Simulation summary

r2SCAN gives a neutral S self-interstitial in Sc$_{3}$SiS$_{2}$ [Immm] (30-site supercell, all Δμ = 0 relative to the elemental phases) a formation energy of 1.67 eV.
HSE06 predicts that a neutral Y vacancy in YScSe$_{2}$ [R3m] (28-site supercell, all Δμ = 0 relative to the elemental phases) (remark: doubtful: it includes the strain energy of another functional's geometry) has a formation energy of 1.43 eV.
PBEsol gives neutral B at an interstitial site in NbFe$_{2}$Pd$_{9}$ [P4/mmm] (48-site supercell, all Δμ = 0 relative to the elemental phases) (remark: not the ground state) a formation energy of 0.01 eV.
HSE06 gives a neutral Tl vacancy (site 1 of 2) in FrTl$_{3}$I$_{4}$ [Cmmm] (32-site supercell, all Δμ = 0 relative to the elemental phases) (remark: doubtful: it includes the strain energy of another functional's geometry) a formation energy of 2.43 eV.
HSE06 predicts that a neutral O vacancy (site 2 of 3) in Ru$_{2}$O$_{5}$ [C2/m] (O-rich environment, 28 atoms per supercell) (remark: doubtful: it includes the strain energy of another functional's geometry) has a formation energy of 2.73 eV.
r2SCAN+rVV10 predicts that a neutral Rh-on-Sc antisite in ScRh$_{2}$NiB [P4/mmm] (30-site supercell, all Δμ = 0 relative to the elemental phases) (remark: doubtful: it includes the strain energy of another functional's geometry) has a formation energy of 5.14 eV.
HSE06 gives a neutral Cu vacancy (12-fold site) in YCu$_{3}$Ga$_{2}$ [P6$_{3}$/mmc] (36-site supercell, all Δμ = 0 relative to the elemental phases) (remark: doubtful: it includes the strain energy of another functional's geometry) a formation energy of 1.38 eV.
r2SCAN predicts that a neutral Mn vacancy in Sr$_{2}$MnSi$_{2}$O$_{7}$ melilite (48-site supercell, all Δμ = 0 relative to the elemental phases) has a formation energy of 4.78 eV.
r2SCAN-L predicts that a neutral Li self-interstitial in LiTl$_{2}$GaF$_{6}$ [P-3m1] (30-site supercell, all Δμ = 0 relative to the elemental phases) (remark: doubtful: it includes the strain energy of another functional's geometry) has a formation energy of 0.46 eV.
PBEsol gives a neutral Ag vacancy in Au3Ag [Cmmm] (32-atom cell, Au-rich) a formation energy of 0.65 eV.
PET-OMat-S (machine-learned potential) predicts that a neutral Bi-on-Ni antisite in NiBiSe [P2$_{1}$3] (24-site supercell, all Δμ = 0 relative to the elemental phases) has a formation energy of 2.23 eV.
PBEsol predicts that a neutral Mg vacancy (next to 10 Mg and 2 Ni) in Mg$_{14}$NiSn [P-6m2] (32-site supercell, all Δμ = 0 relative to the elemental phases) has a formation energy of 0.49 eV.
PET-OMAD-S (machine-learned potential) predicts that a neutral Cu-on-Rh antisite (11-fold site) in CuRh$_{2}$Sn$_{2}$ [Pmma] (30-site supercell, all Δμ = 0 relative to the elemental phases) has a formation energy of 0.91 eV.
r2SCAN gives a neutral Hf vacancy in Hf$_{3}$S$_{5}$Te [P31m] (54-site supercell, all Δμ = 0 relative to the elemental phases) (remark: doubtful: it includes the strain energy of another functional's geometry) a formation energy of 7.20 eV.
PET-OMat-S (machine-learned potential) predicts that a neutral Cu vacancy in Co$_{2}$CuAl$_{2}$ [I4/mmm] (25-site supercell, all Δμ = 0 relative to the elemental phases) has a formation energy of 0.57 eV.
SCAN gives a neutral Ag-on-Au antisite (site 4 of 5) in PdAu$_{12}$Ag$_{3}$ [P4/mmm] (32-site supercell, all Δμ = 0 relative to the elemental phases) (remark: doubtful: it includes the strain energy of another functional's geometry) a formation energy of -0.12 eV.
HSE06 predicts that a neutral Sc vacancy (site 3 of 3) in Sc2GeO5 [C2/c] (48-atom cell, from the pure elements) has a formation energy of 15.72 eV.
rev-vdW-DF2 gives a neutral La vacancy in LaSnSe [P4/nmm] (24-atom cell, from the pure elements) (remark: doubtful: it includes the strain energy of another functional's geometry) a formation energy of 5.03 eV.
LDA predicts that a neutral S vacancy (site 1 of 2) in TeS [P212121] (32-atom cell, S-rich) (remark: doubtful: it includes the strain energy of another functional's geometry) has a formation energy of 0.78 eV.
HSE06 predicts that a neutral Zr vacancy in Sc$_{2}$ZrPd$_{3}$ [P4/mmm] (24-site supercell, all Δμ = 0 relative to the elemental phases) (remark: doubtful: it includes the strain energy of another functional's geometry) has a formation energy of 1.74 eV.
PBEsol predicts that a neutral Ru-on-Mo antisite in Nb$_{2}$MoRu [P4/mmm] (32-site supercell, all Δμ = 0 relative to the elemental phases) has a formation energy of 0.02 eV.
MACE-MPA-0 (machine-learned potential) gives a neutral Si self-interstitial in Sn$_{2}$Si$_{5}$CGe$_{6}$ [P1] (28-site supercell, all Δμ = 0 relative to the elemental phases) a formation energy of 0.12 eV.
r2SCAN+rVV10 gives a neutral Mo-on-V antisite (site 1 of 2) in V2ReMoS8 [Pmm2] (24-atom cell, from the pure elements) a formation energy of 0.01 eV.
OFR2 gives a neutral Al-on-Au antisite (5-fold site) in SrAu$_{2}$Al$_{2}$ [P4/nmm] (40-site supercell, all Δμ = 0 relative to the elemental phases) (remark: doubtful: it includes the strain energy of another functional's geometry) a formation energy of 1.04 eV.
MS-PBEl predicts that a neutral Se vacancy (next to 2 Ti and 1 W) in W$_{2}$TiMoSe$_{8}$ [Pmm2] (24-site supercell, all Δμ = 0 relative to the elemental phases) (remark: doubtful: it includes the strain energy of another functional's geometry) has a formation energy of 1.64 eV.
PBEsol gives a neutral Cr vacancy in CrIr2Rh [I4/mmm] (32-atom cell, from the pure elements) a formation energy of 2.62 eV.
PBEsol gives a neutral O vacancy (next to 3 Co and 1 Ti) in inverse spinel Co$_{2}$TiO$_{4}$ [Imma] (28-site supercell, all Δμ = 0 relative to the elemental phases) (remark: not the ground state) a formation energy of 3.49 eV.
HSE06 gives a neutral Ag-on-Pt antisite in Mo$_{6}$PtAg [Pm-3] (32-site supercell, all Δμ = 0 relative to the elemental phases) (remark: doubtful: it includes the strain energy of another functional's geometry) a formation energy of 2.35 eV.
HSE06 predicts that a neutral Ta-on-Hf antisite in Hf$_{2}$TaNb$_{3}$C$_{6}$ [P-3m1] (36-site supercell, all Δμ = 0 relative to the elemental phases) (remark: doubtful: it includes the strain energy of another functional's geometry) has a formation energy of 0.86 eV.
LDA predicts that a neutral Se vacancy (site 1 of 2) in Pt$_{2}$S$_{2}$SeTe [Cm] (36-site supercell, all Δμ = 0 relative to the elemental phases) (remark: doubtful: it includes the strain energy of another functional's geometry) has a formation energy of 1.97 eV.
HSE06 gives a neutral Pt-on-Co antisite in Sc$_{2}$Co$_{3}$Pt [R-3m] (24-site supercell, all Δμ = 0 relative to the elemental phases) (remark: doubtful: it includes the strain energy of another functional's geometry) a formation energy of -0.88 eV.
BEEF-vdW gives a neutral Ni vacancy in TaNiGa [F-43m] (24-atom cell, from the pure elements) (remark: doubtful: it includes the strain energy of another functional's geometry) a formation energy of 2.24 eV.